DFT results

[DFT (r2SCAN)] Sr2LaZnTe2 in P-3m1, wavelength: 633, thickness: 10: a* (+ red, − green) = 22, b* (yellowness/blueness) = -3, chroma √(a*² + b*²) = 22, flat-surface solar absorptance = 61 %, visible light transmission (VLT) at 10 nm film thickness = 76 %, spectrally averaged (400–700 nm) volume-normalised absorption of a small nanosphere in water = 17.9 μm² per μm³